Calculated properties

VWN2 (P-62m) / PET-OMAD-S (machine-learned potential) (remark: doubtful: the cell and its end members may not have kept one structure) / energy of mixing from WN and VN in the P-6m2 structure: -111.5 meV/atom
V5WN6 (P-62m) / HSE (remark: doubtful: it includes the strain energy of another functional's geometry) / energy of mixing from WN and VN in the P-6m2 structure: -71.55 meV/atom